Formula  Space group  System  Functional  Remark  Result
HBr adsorbed on Si(111), with one H on each top Si atom  -  coverage 0.87 per nm², intact  rev-vdW-DF2//r2SCAN+rVV10  not checked against measurements  adsorbate binding energy E_b (more negative = stronger binding) -0.14 eV
Cl-loss channel forming CrOCl₂⁻ in DEA to gaseous CrOCl₃  -  -  r2SCAN-D4//ωB97X-D3(BJ)  not checked against measurements  thermodynamic energy threshold E_thr at 0 K 0.14 eV
the gas-phase abstraction SiH(CH3)3 + O → SiH(CH2)(CH3)2 + OH  -  -  PW6B95-D3(BJ)//ωB97X-D3(BJ)  -  Δ_rH(298 K) -4.5 kJ/mol
amorphous ternary oxide containing indium and gallium in a mole ratio of 1 to 1  -  O atom (bonded to 3 Ga; 2.73 Å from the defect) at interstitial H (charge -1; as H on metal; nearest metals Ga at 1.7 Å, In at 2.0 Å, Ga at 2.7 Å, In at 3.3 Å and In at 3.3 Å)  DFT-r2SCAN  not checked against measurements; a learned potential made the glass; usually not the lowest form at this charge; without the cell's charged background, about 0.2 eV higher per unit of positive charge; with the core hole its sign may differ  initial-state O 1s binding energy relative to the average for oxygen in the defect-free film 0.04 eV; initial-state chemical shift of the O 1s XPS binding energy from the same atom's defect-free value -0.11 eV
TiSi  Pnma  Ti on Si's site paired with one Si vacancy  RPBE + transition-state theory with r2SCAN vibrations  the same calculation in r2SCAN missed its lab check on diffusion in compounds; a lower path may exist; uses lower magnetic states in which it wasn't relaxed  base-10 logarithm of the c-axis defect diffusivity in cm²/s at 300 °C -25.2
amorphous MoO₃ with 4.1 OH/nm² (model of the native oxide on Mo)  -  reaction Ru(tmm)(CO)3 → Ru(tmm)(CO)2* + CO (Ru(tmm)(CO)3 = tricarbonyl(trimethylenemethane)ruthenium) at a full inhibitor layer of 3-hexyne (bound by hexyne + H* → C6H11*; 2.7 per nm²), in-plane cell area 1.46 nm², pressure of the gas 10 Pa  transition-state theory on rev-vdW-DF2//r2SCAN+rVV10  not checked against measurements; an unconfirmed saddle; one patch of a glass that a learned potential made; with estimated vibrations  log10 of net reaction events per site per second at 150 °C, disregarding competing reactions -19.2; log10 of net reaction events per site per second at 250 °C, disregarding competing reactions -15.6; log10 of net reaction events per site per second at 350 °C, disregarding competing reactions -13.1
HfO₂(001) (monoclinic phase, bare surface)  -  etch step (*Cl)3(*O)(*OH)HfCl → the surface without it + HfCl4(g) (HfCl4 leaving; once the site has reacted with 4 HCl), A = 1.06 nm² per surface cell  rev-vdW-DF2//r2SCAN+rVV10  not checked against measurements; a lower path may exist; it's only for a move to another site; the saddle may be that of another motion; the surface is metastable, as it has a lower form  energy barrier referenced to an intermediate 0.40 eV; reverse reaction barrier with the products still adsorbed 1.51 eV; overall barrier height with desorption, max(E_j − E_i) for state j after state i 2.24 eV
C₂H₆ adsorbed on germanium (100)-(2×1) terminated with one H per dimer atom  -  associative (non-dissociative) adsorption at 0.78 nm⁻²  r2SCAN+rVV10 in VASP  not checked against measurements  adsorbate binding energy E_b (more negative = stronger binding) -0.20 eV
gaseous FeCl3  -  name: iron trichloride  PBE0-D3(BJ)//ωB97X-D3(BJ)  not checked against measurements  VIE 11.15 eV; EA_v 3.75 eV; adiabatic EA 3.97 eV; VDE (anion) 4.24 eV
Σ29 (423)[11-2] symmetric tilt grain boundary in fcc Ir  -  -  r2SCAN + Landauer transport  this method missed its lab check; may not be converged  specific resistance 0.544 fΩ m²; 1 − T̄ (T̄ = mean electron transmission probability) 51.6 %; G/A (Landauer) 0.9484 ×10¹⁵ S/m²
oxygen vacancy in 1:3:6 amorphous In-Ga-Zn oxide (In:Ga:Zn cation ratio)  -  structure 4, 154 atoms per cell  DFT-r2SCAN  a learned potential made the glass; not checked against measurements; the RPA puts such levels lower in energy; corrected for the glass's own relaxation  E_c − E(+2/0), lowest-energy site for each charge state -0.15 eV
parallel-stacked BN bilayer with the top-layer anions directly above the bottom-layer cations  -  strain: +2% biaxial, stacking order: bottom → top, anions: uppercase  rev-vdW-DF2  not checked against measurements  out-of-plane potential difference (top minus bottom, in vacuum) 147.5 mV; frequency of the shearing vibration between rigid layers 35.8 cm⁻¹; rigid-layer LBM frequency 85.5 cm⁻¹; difference in mean electrostatic potential at the atomic sites (upper layer minus lower) 143.0 mV
hexagonal C  P6₃/mmc  layered graphitic form, fully relaxed shear deformation on the (0001)[21̄1̄0] slip system  r2SCAN+rVV10  -  initial shear modulus 4.50 GPa
wurtzite-structure AlN with 33.3% of its cation sites occupied by Gd  -  (0001) film, ε_xx = ε_yy = +3%, single SQS cell (Al₃₂Gd₁₆N₄₈)  DFT-PBEsol  the same calculation in r2SCAN+rVV10 missed its lab check  ε_∞,⊥ 5.97; electronic dielectric constant along [0001] 6.08
clean Mo(110) surface  -  reaction Mo(CO)6 → Mo(CO)5* + CO* at a full inhibitor layer of CF3COOH (bound by CF3COOH → C2OF3* + O* + ½ H2; 3.9 per nm²), slab cell with a surface area of 1.54 nm²  rev-vdW-DF2//r2SCAN+rVV10  not checked against measurements  reaction energy from the separated reactants to the adsorbed products 0.24 eV
a-Si₃N₄ with 4.3 NH₂ and 4.3 NH groups per nm² after chemisorption of Mo(cht)(CO)₃ as Mo(cht)(CO)₂* with loss of CO  -  reaction Mo(cht)(CO)2* + H2 → MoH(CO)2(cht·H)*, slab cell with a surface area of 1.16 nm²  optB88-vdW//r2SCAN+rVV10  not checked against measurements; a lower path may exist; its edge-sharing tetrahedra may be unusually reactive; one patch of a glass that a learned potential made; the slab has a lower form  activation energy from the adsorbed state 1.23 eV; saddle-point energy relative to the isolated reactants 1.13 eV